{"formula": "Mo2N (fcc metal with ordered N in half of its octahedral holes)(001) / bcc Mo(110) junction", "case": "stack order bottom → top, 3:8 coincidence-lattice match, strained by at most 2.4%, twist angle 8° between consecutive crystals' close-packed rows", "xc": "r²SCAN", "remark": "an idealized interface", "bottom Mo2N net charge per area (Bader partitioning) [e/nm²]": -1.4, "net Bader charge per unit area of the upper Mo [e/nm²]": 1.4}
{"formula": "amorphous Ga-Zn-O with Ga:Zn = 1:5", "case": "H atom (of a hydroxyl; nearest O at 0.997 and 1.76 Å; its O has Zn at 1.92 Å (which has 4 O), Zn at 2.07 Å (4 O), Zn at 2.09 Å (4 O)) at interstitial H (charge +1; as a hydroxyl; nearest metals Zn at 2.3 Å, Zn at 2.4 Å, Zn at 2.5 Å, Zn at 2.7 Å and Zn at 3.0 Å)", "xc": "LAK on r²SCAN geometries", "remark": "such values missed their lab check, which had only other elements; a learned potential made the glass", "C_Q(²H) [MHz]": 0.202, "quadrupole asymmetry parameter η": 0.04}
{"formula": "surface site with coordination number 5 on α-AlF3(01-12)", "case": "reaction Al* + 3 F* + H2(g) → Al vacancy + AlHF2(g) + HF(g) at a top Al atom (originally bonded to 5 F), lateral cell area of 1.92 nm²", "xc": "RPBE//r²SCAN+rVV10", "remark": "r2SCAN+rVV10 missed its lab check on which materials etch", "ΔE_overall per atom removed [eV]": 4.66}
{"formula": "Mo(ads) on Mo(110) (I precoverage: 6.2 atoms per nm²)", "case": "simulation cell of 1.12 nm² in the surface plane", "xc": "r²SCAN+rVV10//rev-vdW-DF2", "remark": "the same calculation in rev-vdW-DF2 missed its lab check on clean surfaces", "E_f vs. bulk Mo [eV]": 1.34, "adsorption energy difference from the bare surface (positive if weaker) [eV]": 0.16}
{"formula": "melt-quenched amorphous InGaZnO4 (quench rate 3 K/ps)", "case": "Ga atom (bonded to 4 O; to 5 O without the defect; 2.38 Å from the defect) at an O vacancy holding one H (charge -1; as H on metal; the missing O was bonded to 3 Ga; nearest metals Ga at 1.9 Å, Ga at 2.4 Å, Ga at 2.5 Å, Ga at 2.7 Å and Zn at 3.4 Å)", "xc": "r²SCAN", "remark": "such values missed their lab check; a learned potential made the glass; it may ionize in a larger cell; metals trap two of the electrons, and in HSE06 such forms are almost never as stable as charge +1", "⁷¹Ga QCC (C_Q) [MHz]": 31.8, "quadrupole asymmetry parameter η": 0.40}
{"formula": "bare W(110)", "case": "W atom (in C5O5W; bonded to 5 C, and to 3 W of the surface) of reacted W(CO)6 (split into C5O5W (on W) and CO (on W)), coverage 0.88 per nm²", "xc": "r²SCAN on r²SCAN+rVV10 geometries", "remark": "other products may be lower", "Bader charge on W in the ground state [e]": 1.23, "W Bader charge (core-hole state, incl. hole charge) [e]": 0.82, "Bader electron gain ΔN of the adsorbate in response to core ionization (overestimates the transferred charge)": 1.08}
{"formula": "amorphous SiO2 with 4.1 OH per nm²", "case": "etch step (*O)2Si(OH)2 + H2O(g) + NH3(g) → (*O)Si(OH)3 + *OH + NH3(g) (H2O breaking the Si-O back bond, with NH3 as the proton's relay; once the site has reacted with 1 H2O), at the Si that starts bonded to O at 1.61, O at 1.63, O at 1.63 and O at 1.63 Å, whose 1.63 Å bond breaks, 1.45 nm² cell", "xc": "HSE06-D3(BJ)//r²SCAN+rVV10", "remark": "one patch of a glass that a learned potential made; one site of one small amorphous model; the surface is metastable, as it has a lower form", "calculated pre-reaction bandgap of the thin slab with surface states [eV]": 7.39, "energy of the highest occupied state of the initial slab, referenced to vacuum [eV]": -9.03, "slab conduction band minimum (CBM) including surface states, relative to vacuum, before reaction [eV]": -1.64, "calculated electronic gap of the thin product slab (surface states included, no gas-phase products present) [eV]": 7.46, "vacuum-aligned highest occupied level of the product slab, free of gaseous products [eV]": -9.08, "lowest unoccupied energy level of the slab relative to vacuum after the reaction step and removal of any gaseous product [eV]": -1.62}
{"formula": "amorphous indium gallium oxide (In:Ga = 3:1 in atomic ratio) with interstitial oxygen", "case": "site that forms a peroxide in charge state 0, with one O bonded to In at 2.11 and 2.13 Å and the other to In at 2.12 Å and Ga at 2.14 Å", "xc": "HISS", "remark": "a learned potential made the glass; not checked against measurements, and a related check on crystals missed; a single hole may be bound too weakly; one site in one model; includes a lasting rearrangement of the glass", "effective U of the defect [eV]": -1.54}